Calculated properties

At the MACE-MPA-0 (machine-learned potential) level, trigonal Al5As6B [P3m1, #156] shows an elastic constant C44 of 26.57 GPa, a Poisson's ratio (Hill average) of 0.321, a Vickers hardness (empirical estimate) of 4.850 GPa, a longitudinal speed of sound in a polycrystal of 5.717 km/s, a transverse speed of sound in a polycrystal of 2.934 km/s and an elastic Debye temperature of 348.8 K. At the rev-vdW-DF2 level, trigonal Te [P3221, #154] ((0001) in-plane biaxial strain of -0.8%) shows a lowest optical phonon at the zone centre (negative if imaginary) of 80.15 cm⁻¹. At the MACE-MPA-0 (machine-learned potential) level, monoclinic Al2Ga3InN6 [Cm, #8] (remark: without LO-TO splitting) shows a highest zone-center phonon of 738 cm⁻¹. According to GGA-PBEsol, monoclinic C2Rh6S2Sc [Pm, #6] has a density of 8.609 g/cm³, a mean distance to the nearest neighbour of 2.097 Å, a lattice constant a of 6.762 Å, a lattice constant b of 3.238 Å, a lattice constant c of 7.123 Å and a β of the conventional cell of 111.9 °. According to PET-OMAD-S (machine-learned potential), tetragonal ScZn2 [I4/mmm, #139] has a bulk modulus of 79 GPa. At the AM05 level, orthorhombic S4SnZr [Cmmm, #65] shows a volume of 23.0 Å³ per atom. According to PET-OMat-S (machine-learned potential), monoclinic Co3Ge2PtSi2 [Pm, #6] has a shear modulus (Hill average) of 73.08 GPa, a Young's modulus (Hill average) of 191.3 GPa, a Poisson's ratio (Hill average) of 0.309, a longitudinal speed of sound in a polycrystal of 5.459 km/s, a transverse speed of sound in a polycrystal of 2.872 km/s and an elastic Debye temperature of 402.2 K. According to SevenNet-l3i5 (machine-learned potential), tetragonal Cs2GeI6Sn [P4/m, #83] (-2% uniaxial strain parallel to [001]) has a volume of 45.7 Å³ per atom. At the GW (G0W0@LDA) level, trigonal CdTe2Zn [P3m1, #156] shows a computed band gap of 1.19 eV. At the r²SCAN level, trigonal CsInMo2O8 [P-3m1, #164] shows a volume of 20.2 Å³ per atom. At the PBE+U+D3(BJ) level, tetragonal Mg5Se6Zn [P4/mmm, #123] shows an electron effective mass of 0.32 electron masses. According to GGA-PBE, NbP [Pnma] has a density of states within about 0.2 eV of the Fermi level of 0.388 states/eV per atom. At the GGA-PBEsol level, rhombohedral Al2As5Ga3 [R3m, #160] shows a lattice constant a of 4.007 Å, a lattice constant c of 49.05 Å, a density of 4.658 g/cm³ and a mean distance to the nearest neighbour of 2.452 Å. According to GGA-PBEsol, W3MoO12 [Amm2] (-3% uniaxial strain along [100]) has a lattice constant a of 5.162 Å, a lattice constant b of 10.80 Å, a lattice constant c of 7.927 Å, a density of 6.306 g/cm³, a mean distance to the nearest neighbour of 1.819 Å and a shortest distance from O to its first shell of neighbours of 1.729 Å. According to rev-vdW-DF2, orthorhombic BInSb2 [Pmma, #51] has a density of 5.778 g/cm³, a mean distance to the nearest neighbour of 2.465 Å, a lattice constant a of 6.002 Å, a lattice constant b of 3.578 Å, a lattice constant c of 9.880 Å and a mean distance from the In site to its 3 nearest neighbours of 3.440 Å. At the r²SCAN level, a free-standing 2D crystal of In6SSe5 shows an ionization energy of 6.29 eV.